Simulation summary

## nickel chromium selenide Ni<sub>2</sub>Cr<sub>2</sub>Se<sub>5</sub> (C2/m)
r2SCAN+rVV10 results
E<sub>f</sub>: -0.60 eV/atom

## SrNiHf2O6 (P21/m)
r2SCAN+U results
E<sub>f</sub>: -3.23 eV/atom

## copper ruthenium oxide Cu<sub>2</sub>RuO<sub>4</sub> (Imma)
r²SCAN results
E<sub>f</sub>: -0.88 eV/atom

## TiO2-II (Pbcn)
r²SCAN results
E<sub>f</sub>: -3.32 eV/atom
lab value: TiO2 (phase not stated): formation enthalpy -939.7 kJ/mol (298.15 K)